As2B6N3Sb (space group No. 8) / PBEsol / DOS near E_F (about ±0.4 eV) 0.117 states/eV per atom